First-principles data

At the LDA level, AgAs2 (Pa-3) (remark: doubtful: it includes the strain energy of another functional's geometry) shows an energy relative to the Pnnm structure of -38.88 meV/atom. At the SevenNet-l3i5 (machine-learned potential) level, strontium chloride (I4$_{1}$/amd, tetragonal) (remark: doubtful) shows an energy relative to the Pnnm structure of 11.18 meV/atom. According to PET-OMat-S (machine-learned potential), iron diselenide (P$\bar{3}$m1, trigonal) (remark: not the ground state; doubtful: it includes the strain energy of another functional's geometry) has an energy relative to the Pnnm structure of 134.5 meV/atom. At the r2SCAN level, PtGe2 (I4/mmm) (remark: doubtful: it includes the strain energy of another functional's geometry) shows an energy relative to the Pnnm structure of 459.4 meV/atom. According to SevenNet-0 (machine-learned potential), iron ditelluride (P$\bar{3}$m1, trigonal) (remark: not the ground state; doubtful: it includes the strain energy of another functional's geometry) has an energy relative to the Pnnm structure of 98.24 meV/atom. According to SCAN, InS (Pnnm) (started as P21/c) has an energy relative to the Pnnm structure of -0.04 meV/atom.